1. TmNi4In (F-43m): DFT-r2SCAN thulium electric field gradient (V_zz) 0.00 ×10²¹ V/m², nickel electric field gradient (V_zz) -3.63 ×10²¹ V/m², η of the EFG at Ni 0.00, magnitude of e²qQ/h at the Ni site 14.2 MHz, highest-frequency Ni NQR line 7.11 MHz, indium electric field gradient (V_zz) 0.00 ×10²¹ V/m²
2. TiNi₉As₂ (#123): DFT-r2SCAN titanium electric field gradient (V_zz) 0.80 ×10²¹ V/m², η of the EFG at Ti 0.00, magnitude of e²qQ/h at the Ti site 4.79 MHz, highest-frequency Ti NQR line 1.03 MHz, arsenic electric field gradient (V_zz) 1.83 ×10²¹ V/m², η of the EFG at As 0.00
3. Mg₄InBi (#123): DFT-r2SCAN magnesium electric field gradient (V_zz) -1.24 ×10²¹ V/m², η of the EFG at Mg 0.63, magnitude of e²qQ/h at the Mg site 5.99 MHz, highest-frequency Mg NQR line 1.68 MHz, indium electric field gradient (V_zz) 2.11 ×10²¹ V/m², η of the EFG at In 0.00
4. CrHfTaO₆ (#102): r2SCAN+U chromium electric field gradient (V_zz) 0.52 ×10²¹ V/m², η of the EFG at Cr 0.76, magnitude of e²qQ/h at the Cr site 1.89 MHz, highest-frequency Cr NQR line 1.03 MHz, hafnium electric field gradient (V_zz) 16.0 ×10²¹ V/m², η of the EFG at Hf 0.44
5. Mg₃Pt₂Cu (#65): DFT-r2SCAN copper electric field gradient (V_zz) 3.29 ×10²¹ V/m², η of the EFG at Cu 0.08, magnitude of e²qQ/h at the Cu site 17.5 MHz, highest-frequency Cu NQR line 8.77 MHz
6. PbAs4Te7 (P-3m1): r2SCAN+rVV10 lead electric field gradient (V_zz) -2.20 ×10²¹ V/m², η of the EFG at Pb 0.00
7. CaPt2Sb2 (P21/m): DFT-r2SCAN calcium electric field gradient (V_zz) 2.69 ×10²¹ V/m², η of the EFG at Ca 0.63, magnitude of e²qQ/h at the Ca site 2.66 MHz, highest-frequency Ca NQR line 0.545 MHz
8. Rb₂CaPbCl₆ (#14): r2SCAN+rVV10 rubidium electric field gradient (V_zz) -1.61 ×10²¹ V/m², η of the EFG at Rb 0.05, magnitude of e²qQ/h at the Rb site 5.20 MHz, highest-frequency Rb NQR line 2.60 MHz, calcium electric field gradient (V_zz) 0.32 ×10²¹ V/m², η of the EFG at Ca 0.53
9. Ag₂ScO₄ (#15): DFT-r2SCAN scandium electric field gradient (V_zz) -1.80 ×10²¹ V/m², η of the EFG at Sc 0.75, magnitude of e²qQ/h at the Sc site 9.58 MHz, highest-frequency Sc NQR line 1.93 MHz
10. Tb₅Au₂Sb (#140): DFT-r2SCAN antimony electric field gradient (V_zz) -5.82 ×10²¹ V/m², η of the EFG at Sb 0.00, magnitude of e²qQ/h at the Sb site 76.4 MHz, highest-frequency Sb NQR line 22.9 MHz
11. YScAl₃Si₂ (#8): DFT-r2SCAN yttrium electric field gradient (V_zz) -3.15 ×10²¹ V/m², η of the EFG at Y 0.69, scandium electric field gradient (V_zz) -1.14 ×10²¹ V/m², η of the EFG at Sc 0.16, magnitude of e²qQ/h at the Sc site 6.07 MHz, highest-frequency Sc NQR line 1.30 MHz
12. BaPF (#63): DFT-r2SCAN fluorine electric field gradient (V_zz) 0.89 ×10²¹ V/m², η of the EFG at F 0.20
13. MgZn2Ga7 (Cmmm): DFT-r2SCAN magnesium electric field gradient (V_zz) 0.23 ×10²¹ V/m², η of the EFG at Mg 0.83, magnitude of e²qQ/h at the Mg site 1.09 MHz, highest-frequency Mg NQR line 0.297 MHz, zinc electric field gradient (V_zz) 2.63 ×10²¹ V/m², η of the EFG at Zn 0.08
14. MgPtAu₄ (#15): DFT-r2SCAN magnesium electric field gradient (V_zz) -0.67 ×10²¹ V/m², η of the EFG at Mg 0.03, magnitude of e²qQ/h at the Mg site 3.23 MHz, highest-frequency Mg NQR line 0.968 MHz
15. silver subfluoride (Ag2F) (P-3m1): DFT-r2SCAN silver electric field gradient (V_zz) -4.79 ×10²¹ V/m², η of the EFG at Ag 0.00, fluorine electric field gradient (V_zz) 5.54 ×10²¹ V/m², η of the EFG at F 0.00
16. Ta₂RhPd₆ (#12): DFT-r2SCAN tantalum electric field gradient (V_zz) 3.26 ×10²¹ V/m², η of the EFG at Ta 0.80, magnitude of e²qQ/h at the Ta site 250 MHz, highest-frequency Ta NQR line 49.8 MHz, rhodium electric field gradient (V_zz) -10.4 ×10²¹ V/m², η of the EFG at Rh 0.36
17. Mg5Sn2Si2 (Cmce): DFT-r2SCAN tin electric field gradient (V_zz) -18.7 ×10²¹ V/m², η of the EFG at Sn 0.26, silicon electric field gradient (V_zz) 1.32 ×10²¹ V/m², η of the EFG at Si 0.29
18. Au₂ZnGa₂ (#194): DFT-r2SCAN zinc electric field gradient (V_zz) 2.88 ×10²¹ V/m², η of the EFG at Zn 0.00, magnitude of e²qQ/h at the Zn site 8.48 MHz, highest-frequency Zn NQR line 2.55 MHz, gallium electric field gradient (V_zz) -1.92 ×10²¹ V/m², η of the EFG at Ga 0.00
19. ZrNiBC (#129): DFT-r2SCAN zirconium electric field gradient (V_zz) -0.89 ×10²¹ V/m², η of the EFG at Zr 0.00, magnitude of e²qQ/h at the Zr site 3.80 MHz, highest-frequency Zr NQR line 1.14 MHz, nickel electric field gradient (V_zz) 2.86 ×10²¹ V/m², η of the EFG at Ni 0.00
20. Cu₃TaTe₃S (#160): r2SCAN+rVV10 copper electric field gradient (V_zz) -1.75 ×10²¹ V/m², η of the EFG at Cu 0.10, magnitude of e²qQ/h at the Cu site 9.31 MHz, highest-frequency Cu NQR line 4.66 MHz, tantalum electric field gradient (V_zz) -6.05 ×10²¹ V/m², η of the EFG at Ta 0.00
21. Zr₄Rh₃Ir (#139): DFT-r2SCAN zirconium electric field gradient (V_zz) 0.76 ×10²¹ V/m², η of the EFG at Zr 0.13, magnitude of e²qQ/h at the Zr site 3.25 MHz, highest-frequency Zr NQR line 0.971 MHz
22. InGa₃O₆ (#8): DFT-r2SCAN indium electric field gradient (V_zz) -3.29 ×10²¹ V/m², η of the EFG at In 0.06, magnitude of e²qQ/h at the In site 61.3 MHz, highest-frequency In NQR line 10.2 MHz
23. PtCuZn2 (I4/mmm): DFT-r2SCAN copper electric field gradient (V_zz) 3.63 ×10²¹ V/m², η of the EFG at Cu 0.00, magnitude of e²qQ/h at the Cu site 19.3 MHz, highest-frequency Cu NQR line 9.66 MHz, zinc electric field gradient (V_zz) -2.46 ×10²¹ V/m², η of the EFG at Zn 0.00
24. ZrTiAsP (#186): DFT-r2SCAN zirconium electric field gradient (V_zz) -2.39 ×10²¹ V/m², η of the EFG at Zr 0.00, magnitude of e²qQ/h at the Zr site 10.2 MHz, highest-frequency Zr NQR line 3.06 MHz, titanium electric field gradient (V_zz) -1.76 ×10²¹ V/m², η of the EFG at Ti 0.00